Computed values

## Zn₈S₂TeSe₅ in Pm
DFT-PBEsol results
formation energy: -0.6 eV per atom